Computed values

Sc4AsP2 (space group Cmcm, #63) by DFT-r2SCAN -> nearest-neighbour Sc–P distance 2.53 Å, nearest-neighbour Sc–As distance 2.68 Å